Calculated properties

Within evGW@r2SCAN, monoclinic ZnAl2SnN4 (Cm, #8) is found to have a calculated band gap of 3.18 eV. tetragonal MgAu2F12 (P-4m2, #115) was studied in LDA, where its calculated smallest direct gap equals 1.261 eV. Within r2SCAN, orthorhombic AlB3N2P2 (Pmm2, #25) is found to have a density of states within about 0.2 eV of the Fermi level of 0.172 states/eV per atom. tetragonal MgPtPd2 (P4/mmm, #123) was studied in PBEsol, where its lowest optical phonon at the zone centre (negative if imaginary) equals 129.8 cm⁻¹. CsLaS2 (P63/mmc) was studied in r2SCAN, where its electron effective mass equals 0.63 m_e. Within LDA, triclinic NaSeO4 (P-1, #2) (remark: doubtful: it includes the strain energy of another functional's geometry) is found to have a formation energy of -1.14 eV/atom. Within PET-OMat-S (machine-learned potential), monoclinic Sr2Cu2TiSe5 (C2/m, #12) is found to have a formation energy of -1.15 eV/atom. monoclinic CsRbAg6Te4 (C2/m, #12) (ε_[001] = -1.6%, uniaxial) was studied in r2SCAN, where its calculated band gap equals 2.00 eV. Within BEEF-vdW, tetragonal LaPd4Al2 (I4/mmm, #139) is found to have a volume of 18.0 Å³/atom. Within PBEsol, triclinic Fe9Al8In4 (P1, #1) ((100)-plane biaxial strain: +1.5%) is found to have a lattice constant a of 6.267 Å, a lattice constant b of 6.586 Å, a lattice constant c of 8.056 Å, a density of 6.394 g/cm³, a mean distance to the nearest neighbour of 2.480 Å and a shortest distance from In to its first shell of neighbours of 2.552 Å. Within HSE06, In4AlP4As (R3m) (+2% biaxial strain in the (11-20) plane, other dimensions held) is found to have a calculated band gap of 1.01 eV. tetragonal MgZn7Te8 (I-42m, #121) was studied in r2SCAN, where its electron effective mass equals 0.12 m_e. Within rev-vdW-DF2, monoclinic TiMn2Te6 (C2/m, #12) (under +4.5% shear between [010] and [001]) is found to have a magnetic moment of 0.54 μB/atom. tetragonal YPt2B2C (I4/mmm, #139) was studied in PBEsol, where its density of states within about 0.2 eV of the Fermi level equals 0.359 states/eV per atom, its shear modulus (Hill average) equals 89.05 GPa, its Young's modulus (Hill average) equals 235.7 GPa, its elastic constant C11 equals 326.9 GPa, its elastic constant C12 equals 193.8 GPa and its elastic constant C13 equals 142.7 GPa. tetragonal MnNi5Pd2 (I4/mmm, #139) was studied in PET-OMat-S (machine-learned potential), where its lowest optical phonon at the zone centre (negative if imaginary) equals 122.6 cm⁻¹. Within LDA, trigonal FePb2C6As6 (P-31m, #162) is found to have a density of states within about 0.4 eV of the Fermi level of 0.483 states/eV per atom.